crystal; system; theory; remark; core-level C 1s binding-energy shift relative to C bonded to 3 H and N in gaseous Hf(NMe2)4, a mean over 8 such atoms [eV]; ΔEIS(C 1s) relative to C bonded to 3 H and N in gaseous Hf(NMe2)4, averaged over 8 such atoms [eV]; screening (final-state) component of the C 1s XPS shift relative to the 8-atom average for C bonded to 3 H and N in free Hf[N(CH3)2]4 molecules [eV]
α-cristobalite SiO2(101) with 4.9 single silanols per nm²; "C atom (in C6H19GaHfN3O2; bonded to 3 H and N; one of 6 alike) of the adsorbed product of the step Ga-O-H* + Hf(NMe2)4 → Ga-O-Hf(NMe2)3* + HNMe2 (earlier: GaMe3 binds at O-H and loses Me as CH4, then H2O replaces the grafted group's Me with OH, releasing CH4 (twice)), coverage 0.61 per nm²"; r2SCAN ΔSCF on r2SCAN+rVV10 geometries; "not checked against measurements; the product may have lower forms"; 0.27; 0.68; -0.41